Computed values

Q: What does rev-vdW-DF2 give for CH3NC(CH3)N(ads) → CH3NC(CH2)N(ads) + H(ads) on Al-terminated NiAl(100)?
A: The length of the breaking C-H bond in the transition state is 1.76 Å, the modulus of the imaginary harmonic frequency of the transition structure on a rigid slab is 688 cm-1, the net QTAIM charge on the adsorbate in the transition state is -2.43 e and the ZPVE correction to the forward barrier height is -0.18 eV.

Task: estimate the LAK on r2SCAN geometries result for an O atom (neighbours Ga at 1.83 Å (which has 3 O), In at 2.16 Å (5 O), In at 2.20 Å (6 O); 4.43 Å from the defect) at an O vacancy holding one H (charge 0; as H on metal; the missing O was bonded to 3 In; nearest metals In at 1.9 Å, In at 2.3 Å, In at 2.8 Å, In at 3.1 Å and Ga at 3.1 Å) in amorphous phase of In-Ga-Zn-O with 4:1:1 cation stoichiometry (remark: a learned potential made the glass; the structure isn't a minimum in HSE06; this form is never the stable one in HSE06).
Answer: site-projected s spin magnetisation (PAW sphere) 0.006 electrons and p contribution to the atom's net spin in its projector augmented-wave (PAW) sphere 0.081 electrons

Task: estimate the r2SCAN+rVV10 result for the band of the Si-O stretch of O bonded to Hf and Si (one mode per cell) at the reacting site after the step O-H* + Hf(NEtMe)4 → O-Hf(NEtMe)3* + HNEtMe on amorphous SiO2 with 4.1 OH/nm² (1.5 nm² cell) (remark: one small patch, and a learned potential made the glass; the product may have lower forms).
Answer: contrib. of named motion to band 45 %

Q: What does HSE06 on r2SCAN geometries give for substitutional F on the C site at the Si core of the basal 90° Shockley partial dislocation in SiC (space group P63mc) (4H polytype, Burgers vector 1/3⟨1-100⟩, line along ⟨11-20⟩, glide plane (0001), core structure: glide set, with the single-period reconstruction, one defect per 12.3 Å of line) (remark: not checked against measurements)?
A: The thermodynamically stable defect charge state at the core, midgap Fermi level is 1 e, the equilibrium charge state q in the bulk for E_F = E_VBM + E_g/2 is 1 e, the charge transition level ε(+1/0) at the dislocation core, relative to the bulk VBM is 2.18 eV, the charge transition level ε(0/-1) at the dislocation core, relative to the bulk VBM is 2.21 eV, the ε(+3/+1) − E_VBM in the bulk is 1.12 eV and the ε(+1/0) − E_VBM in the bulk is 2.88 eV.